1. TiN(111) ending in a complete oxygen layer at the would-be nitrogen sites, with every third O atom bonded to H, reaction C5H13O3Si* + H2 → C5H14O3Si + H* at a full inhibitor layer of trimethoxy(propyl)silane (bound by Si(nPr)(OMe)3 + H* → SiC5H13O2* + CH4O; 1.8 per nm²), lateral cell area: 1.62 nm²: r2SCAN+rVV10 H–O separation at the saddle point for the bond that forms 1.48 Å, H-H distance at the transition state, for a bond that the reaction breaks 0.81 Å, O-Ti interatomic distance at the TS geometry (min. of 3 bonds broken in the reaction) 2.01 Å, longest oxygen–titanium distance in the transition state among the 3 such bonds broken in the reaction 3.20 Å, lower bound on the imaginary frequency along the reaction coordinate at the transition state 204 cm⁻¹, zero-point energy difference between the transition state and the separated reactants 0.15 eV
2. product state of O-H* + Ru(EtCp)(dmpd) → O-Ru(EtCp)* + Hdmpd on a-Al2O3 at 7.2 OH nm⁻², reaction Ru(EtCp)* + H2 → RuH(EtCp)* + H* (with that H on an atom that held the fragment), lateral cell area: 1.11 nm²: r2SCAN+rVV10 (remark: one patch of a glass that a learned potential made; the slab has a lower form) H–O separation at the saddle point for the bond that forms 1.37 Å, Ru–H separation at the saddle point for the bond that forms 1.62 Å, H-H distance at the transition state, for a bond that the reaction breaks 1.99 Å, lower bound on the imaginary frequency along the reaction coordinate at the transition state 1003 cm⁻¹, zero-point energy difference between the transition state and the separated reactants 0.11 eV
3. OH-terminated amorphous Ta2O5 (4.7 OH nm⁻²), reaction C2H5O* + H2 → EtOH + H* at a full inhibitor layer of ethanol (bound by EtOH + OH* → C2H5O* + H2O; 4.7 per nm²), lateral cell area: 1.27 nm²: r2SCAN+rVV10 (remark: an unconfirmed saddle; one patch of a glass that a learned potential made; the slab has a lower form) H–O separation at the saddle point for the bond that forms 1.14 Å, H–Ta separation at the saddle point for the bond that forms 1.94 Å, H-H distance at the transition state, for a bond that the reaction breaks 1.06 Å, O-Ta interatomic distance at the TS geometry (shorter of two bonds broken in the reaction) 2.15 Å, oxygen–tantalum distance in the transition state for the longer of the two such bonds broken in the reaction 3.39 Å, lower bound on the imaginary frequency along the reaction coordinate at the transition state 93 cm⁻¹
4. amorphous WO3 with 4.1 × 10¹⁴ OH/cm² (model of W native oxide), reaction C6H11O* + H2O → C6H12O + OH* at a full inhibitor layer of 3-hexyne (bound by hexyne + H* → C6H11*; 2.7 per nm²), lateral cell area: 1.46 nm²: r2SCAN+rVV10 (remark: one patch of a glass that a learned potential made) H–O separation at the saddle point for the bond that forms 1.37 Å, O–W separation at the saddle point for the bond that forms 2.12 Å, dTS(O–H) of the bond cleaved in the reaction 1.05 Å, dTS(O–W) of the bond cleaved in the reaction 2.37 Å, lower bound on the imaginary frequency along the reaction coordinate at the transition state 94 cm⁻¹, zero-point energy difference between the transition state and the separated reactants 0.04 eV
5. a-Si2N2O (NH2: 1.7 nm⁻², OH: 3.4 nm⁻², NH: 3.4 nm⁻²), reaction O-H* + Hf(OtBu)4 → O-Hf(OtBu)3* + tBuOH (Hf(OtBu)4 = tetrakis(tert-butoxo)hafnium), lateral cell area: 1.18 nm²: r2SCAN+rVV10 (remark: crowded by its periodic images; one patch of a glass that a learned potential made; the slab has a lower form) H–O separation at the saddle point for the bond that forms 1.22 Å, Hf–O separation at the saddle point for the bond that forms 2.32 Å, dTS(O–H) of the bond cleaved in the reaction 1.20 Å, dTS(Hf–O) of the bond cleaved in the reaction 2.14 Å, lower bound on the imaginary frequency along the reaction coordinate at the transition state 708 cm⁻¹, zero-point energy difference between the transition state and the separated reactants 0.01 eV
6. Si0.5Ge0.5(100), with OH on each dimer's Si and H on its Ge, on alternate sides of the row, reaction O-H* + MoO2Cl2 → O-MoOCl2(OH)*, 1.22 nm² cell: r2SCAN+rVV10 (remark: one random arrangement of the alloy) H–O separation at the saddle point for the bond that forms 1.21 Å, Mo–O separation at the saddle point for the bond that forms 2.21 Å, dTS(O–H) of the bond cleaved in the reaction 1.24 Å, lower bound on the imaginary frequency along the reaction coordinate at the transition state 1526 cm⁻¹
7. Cu2O(100) with 5.6 bridging OH per nm² (a model of copper's native oxide), carrying the product of O-H* + MoO2(acac)2 → O-MoO2(acac)* + Hacac, reaction MoO2(acac)* + H2 → MoHO(OH)(acac)*, lateral cell area: 1.43 nm²: r2SCAN+rVV10 (remark: the precursor's own reaction is doubtful) H–O separation at the saddle point for the bond that forms 1.22 Å, Mo–H separation at the saddle point for the bond that forms 1.90 Å, H-H distance at the transition state, for a bond that the reaction breaks 1.09 Å, lower bound on the imaginary frequency along the reaction coordinate at the transition state 1429 cm⁻¹
8. Ru (0001), bare, reaction C4H7O2* + H2 → nPrCOOH + H* at a full inhibitor layer of butanoic acid (bound by nPrCOOH → C4H7O2* + ½ H2; 6.3 per nm²), lateral cell area: 1.57 nm²: r2SCAN+rVV10 H–O separation at the saddle point for the bond that forms 1.13 Å, H-H distance at the transition state, for a bond that the reaction breaks 1.18 Å, O-Ru interatomic distance at the TS geometry (shorter of two bonds broken in the reaction) 2.12 Å, oxygen–ruthenium distance in the transition state for the longer of the two such bonds broken in the reaction 2.18 Å, lower bound on the imaginary frequency along the reaction coordinate at the transition state 901 cm⁻¹, zero-point energy difference between the transition state and the separated reactants 0.07 eV